DFT results

Task: estimate the r2SCAN + spin-orbit coupling result for Cd2OSe (No. 122).
Answer: VB spin splitting 0.00 meV, valence-band linear Rashba/Dresselhaus spin-splitting coefficient 0.08 eV Å and CB spin splitting 0.00 meV

Q: What does r²SCAN give for Ba2Ge5N8 (No. 31)?
A: The elastic constant C44 is 77.4 GPa, the elastic constant C55 is 71.0 GPa and the elastic constant C66 is 47.7 GPa.

Task: estimate the r²SCAN result for Ga3IrSc3Sn2 (No. 189).
Answer: size of the Ga NMR quadrupolar coupling C_Q 39.6 MHz, highest-frequency Ga NQR line 19.9 MHz, V_zz at the Sn nucleus -14.0 ×10²¹ V/m² and quadrupole asymmetry parameter for tin 0.00

Q: What does r²SCAN give for As2Rh3Sb2 (No. 14)?
A: The E_form is -0.45 eV atom⁻¹.

Task: estimate the r²SCAN result for AgAuBaZn2 (No. 44).
Answer: Ag–Zn nearest-neighbor distance 2.60 Å, Au–Zn nearest-neighbor distance 2.63 Å, Zn–Zn nearest-neighbor distance 2.68 Å and Ba–Au nearest-neighbor distance 3.44 Å

Task: estimate the r²SCAN result for Au3CrPd4 (No. 51).
Answer: unsigned on-site spin magnetic moment (Cr, w/ SOC) 3.54 μ_B

Q: What does r²SCAN give for IrMoRh4 (No. 65)?
A: The Mo–Rh nearest-neighbor distance is 2.66 Å and the Rh–Ir nearest-neighbor distance is 2.66 Å.

Task: estimate the r2SCAN+rVV10 shifted to the HSE06 gap result for AuI6Na (No. 2).
Answer: long-wavelength index of refraction 2.82, high-frequency dielectric constant 7.96, index of refraction n for 589 nm light 2.82, long-wavelength birefringence 0.607, optical anisotropy Δn (589 nm) 1.233 and energy at which direct absorption first reaches 1 per micrometre 1.63 eV